Relaxed structures from a DFT study of these cases:
- cleavage on the (100) plane of Cu3Au (Pm-3m); L12 structure
- the (100) surface of Cu3Au (Pm-3m); L12 structure, cut between atomic planes 1.87 Å apart, with Cu outermost on one side and Cu and Au on the other

They can include metastable forms, forms that only their symmetry keeps from distorting, and reference structures, such as a clean host or a free molecule. Many lattices were held, and may come from another functional. Learned potentials proposed many of the starting structures, and made any amorphous part.

The crystal (Cu3Au), relaxed in r2SCAN with the lattice free:
{"group": "Pm-3m", "cell": {"a": 3.733}, "sites": [["Au", "1a", 0, 0, 0], ["Cu", "3c", 0, 0.5, 0.5]]}

A slab (5 Au and 15 Cu atoms), relaxed in r2SCAN with the first 4 atoms held:
20
Lattice="3.7327 0 0 0 3.7327 0 0 0 29.3" pbc="T T F"
Au 0 0 13.715
Cu 1.867 1.867 13.715
Cu 1.867 0 15.582
Cu 0 1.867 15.582
Au 0.003 3.73 6.248
Cu 1.868 1.865 6.363
Cu 0.001 1.866 8.104
Cu 1.868 3.732 8.104
Au 0 0 9.987
Cu 1.867 1.866 9.955
Cu 1.866 0.002 11.85
Cu 3.731 1.867 11.85
Au 3.732 0.002 17.449
Cu 1.865 1.868 17.446
Cu 1.866 0.001 19.316
Cu 0 1.867 19.316
Au 0.001 0 21.187
Cu 1.868 1.865 21.193
Cu 0.002 1.867 22.987
Cu 1.867 3.731 22.987

The crystal (Cu3Au), relaxed in PBEsol with the lattice free:
{"group": "Pm-3m", "cell": {"a": 3.713}, "sites": [["Au", "1a", 0, 0, 0], ["Cu", "3c", 0, 0.5, 0.5]]}

The crystal (Cu3Au), relaxed in RPBE with the lattice free:
{"group": "Pm-3m", "cell": {"a": 3.822}, "sites": [["Au", "1a", 0, 0, 0], ["Cu", "3c", 0, 0.5, 0.5]]}
